Simulation summary

formula, symmetry, case, functional, remark, electron effective mass m* [m0]
Hf2ZrSnS8, "C2/m, no. 12", "free-standing 2D crystal, 3 ML", HSE12, -, 0.36
BiSb3V4O16, "P2, no. 3", -, r²SCAN, doubtful: two programs disagree under PBEsol, 1.48
In2Al3Sb5, I-4m2, -, r2SCAN+SOC, doubtful, 0.07
SbGaS2Te, Cc, -, HISS, doubtful, 0.64
Bi2OSF2, "Pmc21, no. 26", -, HISS+SOC, -, 0.82
Al5As4Bi, "I-4, no. 82", -, r²SCAN, doubtful, 0.32
AgC4N3, Ima2, "sheet, 2 layers", HISS, -, 1.32
ordered SnCd0.25Hg0.75Se2, "R3m, no. 160", -, r2SCAN+D3(BJ), -, 0.46
ordered Al2SiSe0.5S0.5, "I-4, no. 82", -, PBEsol, -, 0.38
NbSe2Cl2, "P-1, no. 2", "free-standing 2D crystal, 2 ML", r2SCAN+D3(BJ), -, 3.38
SnSi2N4, "Pm, no. 6", -, GFN1-xTB (tight binding), -, 0.92
La2LuScO6, P-6m2, -, PBEsol, -, 1.01
ordered SrTe0.25S0.75, "Pm-3m, no. 221", -, PBEsol, -, 0.37
H3OBr, "R3m, no. 160", -, HSEsol, -, 0.37
MgGa2SeSTe2, "P1, no. 1", -, LDA, -, 0.16
ordered BiSbS0.5Te2.5, "Cm, no. 8", "free-standing 2D crystal, 1-layer", r2SCAN+D3(BJ), -, 0.12